Simulation summary

1. m-HfO<sub>2</sub>(-111) surface, modified from bare by replacing O with 2 F (1.5 nm⁻²), recoil ejection of HfF from the surface, collective outward surface-normal recoil of 25.41 eV on HfF with its co-shared ligands, 6 Hf-O and 1 F-Hf substrate bonds, Hf 1.93 Å below the highest atom, 1.31 nm² cell, 0 K, one trajectory: r2SCAN molecular dynamics angle of its flight from the normal (as the HfF2O2 comes clear) 14 degrees, kinetic energy of its lateral motion (as the HfF2O2 comes clear) 0.29 eV, kinetic energy of its rotation and vibration (as the HfF2O2 comes clear) 1.95 eV, kinetic energy of the slab (as the HfF2O2 comes clear) 2.92 eV, largest displacement in the slab (as the HfF2O2 comes clear) 1.36 Å